{"compound": "180°-twisted SnS2 bilayer with AbC AcB stacking", "system": "compressive normal stress of 8 GPa across the layers, letters run bottom to top, capital letters denote anions", "method": "optB86b-vdW", "remark": "not checked against measurements", "potential step ΔV (upper minus lower vacuum) [mV]": 94.1, "rigid-layer shear (C) mode frequency [cm-1]": 43.5, "rigid-layer breathing mode frequency [cm-1]": 70.7, "difference in mean electrostatic potential at the atomic sites (upper layer minus lower) [mV]": 93.9}
{"compound": "3C-SiC", "space_group": "F-43m", "system": "vacancy of C next to a vacancy of C, in its lowest form at each charge", "method": "DD-r2SCAN", "remark": "not checked against measurements", "relaxation volume for q = +2, EF at the VBM [Å3]": -2.2, "relaxation volume in charge state +2 with the Fermi level at the conduction band minimum [Å3]": -2.8, "minimum dE_f/dε over defect orientations for biaxial tensile strain in the (001) plane, q = +2, EF at the VBM [meV/%]": 11, "(dE_f/dε_∥)_max over orientations, (001) biaxial strain, tension positive, q = +2, EF = E_VBM [meV/%]": 106, "strain derivative of the defect formation energy for uniaxial stress along [110] (tensile strain positive), charge state +2, EF at the VBM, minimum over defect orientations [meV/%]": -122, "formation energy change per unit tensile strain under [110] uniaxial stress, highest value over orientations, q = +2, EF at the valence band maximum [meV/%]": 134}
{"compound": "bilayer of MoSSe (Se-Mo-S from the bottom) on MoSSe (S-Mo-Se from the bottom) midway between AbA BcB and AbA CaC stacking", "system": "stacking order: bottom → top, anions: uppercase", "method": "DFT (LDA)", "remark": "not checked against measurements", "total energy relative to the AbA BcB configuration [meV per unit cell]": 17.49, "interlayer distance between facing atomic planes [Å]": 3.251}
{"compound": "IrSi(011) slab with one Al atom substituted at the Ir site 0.8 Å below its Si-terminated surface", "system": "axes chosen so that b < a < c", "method": "r2SCAN+rVV10 on rescaled rev-vdW-DF2 geometries", "remark": "the same calculation in rev-vdW-DF2 missed its lab check on pure metals; reference state: a whole plane shifted sideways, so it may depend on the slab's size", "E_segr from a like site at 3.5 Å depth to this site (negative if exothermic) [eV]": -0.23}
{"compound": "CrOBr2 + Br channel of gas-phase CrOBr3 dissociation", "method": "CCSD(T)//ωB97X-D3(BJ)", "remark": "not checked against measurements; some of this molecule's thresholds have a large triples correction; spin-contaminated", "D_0 [eV]": 1.82}
{"compound": "Ru adatom on freestanding h-BN monolayer with a one-ring, six-atom pore, 6 rim atoms each bonded to one H", "system": "relaxed adsorption geometry", "method": "r2SCAN+rVV10", "remark": "this method missed its lab check; the atom pulls one of the sheet's from its place", "magnitude of z relative to the sheet midplane [Å]": 0.28}
{"compound": "amorphous Al2O3 between TaN(001) electrodes with 4.8 more O per nm²", "system": "Ta atom (bonded to 6 N at 2.18 to 2.34 Å and 2 Ta at 2.77 to 2.82 Å; 2.3 Å into the electrode from the electrode's outer plane) in a stack", "method": "DFT-r2SCAN", "remark": "one small model of the interface; the stack has a lower, rebuilt form", "topological (Bader) charge of Ta in the ground state [e]": 1.62}
{"compound": "Zr(NMe2)4 adsorbed on bare NiAl(110)", "system": "molecular adsorbate, areal density 1.08 nm⁻²", "method": "r2SCAN+rVV10", "adsorbate charge state from Bader charge analysis (net charge, electron gain negative) [e]": -0.50, "adsorbate-induced work-function shift, Δφ [eV]": -1.50}
{"compound": "initially bare Ir(111), after adsorbing 3.9 Br per nm²", "system": "0.76 nm² cell", "method": "r2SCAN+rVV10", "remark": "from a provisional projection", "avg. ICOHP (Ir–Ir back bonds, intact), before modification, surface Ir binding 1 added Br [eV]": -1.53, "mean ICOHP of the intact Ir–Ir back bonds after modification, for surface Ir bonded to 1 added Br [eV]": -1.47}
{"compound": "germanium substituting for indium near the interface of amorphous HfO2 on amorphous In2O3", "system": "3.1 angstroms inside the In2O3 (amorphous) from interface 1", "method": "TASK", "remark": "one site in one model; the glass itself may hold the carrier; includes a wider rearrangement of the stack; the same calculation in HSE06 missed its lab check", "ε(+3/+1) − E_VBM, a-In2O3 [eV]": 0.53}
{"compound": "Sc-doped wurtzite AlN with Sc on 16.7% of cation sites", "system": "(0001) film, equibiaxial strain -3%, one SQS realization (Al40Sc8N48), single polarization domain", "method": "DFT (LDA)", "remark": "not checked against measurements", "substrate-clamped piezoelectric constant d33,f in the out-of-plane direction [pm/V]": 3.69}
{"compound": "one Nb atom on a free-standing octahedral (1T) ZrS2 monolayer missing one S atom from its upper face", "system": "relaxed adsorption geometry, approach from above", "method": "r2SCAN+rVV10", "remark": "this method missed its lab check", "height relative to the layer mid-plane (negative below) [Å]": 2.19}
{"compound": "MoOI2* → MoOI* + I* on Mo(111)", "method": "harmonic transition-state theory on RPBE//rev-vdW-DF2", "log10(k_rev/s⁻¹) at 300 °C, per site at unit coverages": 8.5}
{"compound": "m-phase Hf0.5Zr0.5O2 with P21/c symmetry", "system": "-2% biaxial strain relative to the polar phase's (101) plane, lowest-energy orientation for this phase, one Hf16Zr16O64 SQS cell", "method": "DFT-PBEsol", "remark": "not checked against measurements; the monoclinic phase is strongly distorted", "mean static dielectric constant at fixed strain": 28.3, "static permittivity normal to the film (at fixed strain, with its long axis at about 45° to the film's normal, its twofold axis in the film's plane and the normal within its acute angle)": 23.3, "mean high-frequency relative permittivity": 5.12, "lowest principal static κ at fixed strain": 17.3, "intermediate principal static dielectric constant at constant strain": 24.3, "largest principal low-frequency dielectric constant, clamped (fixed strain)": 43.4}
{"compound": "gas-phase reaction LaCl3(AsH3) → LaCl3 + AsH3", "method": "r2SCAN-D4//PBE0-D3(BJ)", "remark": "not checked against measurements", "BDE_298 [kJ/mol]": 50.7}
{"compound": "free pair of neutral aluminum and tungsten atoms", "system": "lowest electronic state found, interaction energy divided by the bare nuclear Coulomb repulsion", "method": "scalar-relativistic r2SCAN", "remark": "not checked against measurements", "screening function at an interatomic distance of 0.25 Å": 0.164, "screening function at an interatomic distance of 0.3 Å": 0.125, "screening function at an interatomic distance of 0.35 Å": 0.0972, "screening function at an interatomic distance of 0.4 Å": 0.0773, "screening function at an interatomic distance of 0.45 Å": 0.0621, "screening function at an interatomic distance of 0.5 Å": 0.0499}